formula; space group; case; theory; remark; result
non-crystalline SiO2 carrying 4.1 OH per nm² of surface; -; "surface O atom (bonded to Si, and to Hf of the adsorbate; 0.3 Å below the adsorbate-free surface's top heavy atom; one of 2 alike) beside the adsorbed product of the step O-H* + O-Hf(OH)3* → (O)2Hf(OH)2* + H2O (earlier: HfCl4 binds at O-H and loses Cl as HCl, then H2O replaces the grafted group's Cl with OH, releasing HCl (three times)), surface coverage 0.69 nm⁻²"; r²SCAN on r²SCAN+rVV10 geometries; "one small patch, and a learned potential made the glass; the surface is metastable, as it has a lower form; the product may have lower forms"; "Q_Bader of O (ground state) -1.48 e; Bader charge on core-ionised O, counting the hole's positive charge -0.83 e; highest minus lowest initial-state O 1s core-level shift (CLS) among like atoms 0.12 eV"
non-crystalline Al2O3 carrying 7.2 OH per nm² of surface; -; "surface O atom (bonded to 3 Al, and to Zn of the adsorbate; 2.7 Å below the adsorbate-free surface's top heavy atom; one of 2 alike) beside reacted ZnEt2 (split into C2H5Zn (on O) and C2H5 (on Al)), surface coverage 0.45 nm⁻²"; r²SCAN on r²SCAN+rVV10 geometries; "one small patch, and a learned potential made the glass; the surface is metastable, as it has a lower form; other products may be lower"; "Q_Bader of O (ground state) -1.62 e; Bader charge on core-ionised O, counting the hole's positive charge -0.94 e; highest minus lowest initial-state O 1s core-level shift (CLS) among like atoms 0.18 eV"
monoclinic HfO2; P21/c; Sn on Hf's site next to interstitial F, charge -1, atom: O with 2 Hf at 2.04 to 2.05 Å and 1 Sn at 2.15 Å, 2.2 Å from the defect; r2SCAN meta-GGA; -; "QTAIM atomic charge of O in the ground state -1.30 e; shift in the QTAIM atomic charge of O from its value in the defect-free crystal -0.01 e"